1. Ti2MoCo (P2/m): GGA-PBEsol N(E) within ~0.2 eV of EF 0.968 states/eV per atom, average band velocity magnitude at EF 3.000 10⁵ m/s
2. LaLuSi₂O₇ (C2), [100], [010] shear strain component = +2.25%: GGA-PBEsol (remark: doubtful) mh* (harmonic average over directions) 1.953 mₑ
3. LuNi₂B₂C (I4/mmm), +3% biaxial strain in (001), no Poisson relaxation: CHGNet 0.3.0 (machine-learned potential) strain energy 17.24 meV/atom, ⟨σ∥⟩ (tension positive) 8.743 GPa
4. Pb2ZrTiO6 (P4mm): PW91 (remark: doubtful: it includes the strain energy of another functional's geometry) structural energy difference relative to the I4mm form -10.50 meV/atom